Computed values

first intermediate in the aqueous cleavage of the Si-N bond of Si(NH2)(OH)2-NH2 (a cluster model of silicon nitride) by F⁻ with NH4⁺, 3 further explicit waters, etchant at 1 mol/L, its parts already together, associative path; at this point: adduct
functional: B3LYP-D4/C-PCM
d(Si–N) for the bond to the leaving group: 1.755 angstrom
new-bond length d(Si–F): 1.796 angstrom
angle subtended at the central atom by the added group and the leaving group: 88 degrees

Ru(0001), with a quarter layer of O in hcp hollows (2×2), band of the rock of CH3 bonded to Si (mixed with the antisymmetric Si-C stretch of CH3 bonded to Si; the 2nd highest in wavenumber of 3 such; 2 modes per cell) at the reacting site after the step SiMe3(NMe2) → SiMe3* + NMe2*, 1.0 nm² cell
functional: rev-vdW-DF2
remark: such values missed their lab check in r2SCAN+rVV10; the product may have lower forms
harmonic vibrational frequency (intensity-weighted average): 742 cm-1

InGaZnO4 (R3m) with B on 6.25% of the In sites (7.7×10²⁰ cm⁻³), crystal with Ga and Zn in separate layers, periodic array of neutral dopants, at the undoped r2SCAN lattice, site symmetry 3m, no spin-orbit coupling
functional: r²SCAN
remark: the same calculation in HSE06 missed its lab check; another form is close in energy, and other methods may prefer it
calculated dopant-induced band-gap change ΔEg between host-derived band edges: -0.022 eV

F⁻-mediated oxidation of the Si-Si linkage of cluster Si(SiH₃)₃-SiH₃ (silicon model) by H₂O₂ in H2O, stepwise oxidation mechanism, with 3 additional explicit waters, etchant as a preformed complex at 1 M
functional: ωB97M-V/SMD//B3LYP-D4
remark: this method missed its lab check; no saddle was found, so a constrained structure stands in for it
electronic energy of the first transition state relative to the separated reactants (Si-F forms and Si-Si breaks): 9.7 kJ/mol